Calculated properties

## bare β-Si3N4(0001), surface N atom (bonded to 2 Si, and to Hf of the adsorbate; 0.3 Å below the adsorbate-free surface's top heavy atom; one of 3 alike) beside intact adsorbed HfCl4, coverage 0.67 per nm²
HSE06 ΔSCF on r2SCAN+rVV10 geometries results
remark: its lab check passed, but had no case like this; the surface is metastable, as it has a lower form; partly dissociated, with a bond stretched by over 18%
N 1s binding energy (referenced to the vacuum level of the adsorbate-free surface, calibrated to one measured line): 402.40 eV
EB(N 1s) − EB(substrate N 1s): -0.26 eV

## am-SiO₂ with a surface OH concentration of 4.1 per nm², N atom (in C4H12N, which has no bond to the surface; bonded to 2 H and 2 C; donating 2 H bonds to O) of reacted HNEt2 (turned into C4H12N (with H from the slab, with no bond to the surface)), adsorbed at an areal density of 0.69/nm²
HSE06 ΔSCF on r2SCAN+rVV10 geometries results
remark: its lab check passed, but had no case like this; one small patch, and a learned potential made the glass; the surface is metastable, as it has a lower form; other products may be lower
N 1s binding energy (referenced to the vacuum level of the adsorbate-free surface, calibrated to one measured line): 407.27 eV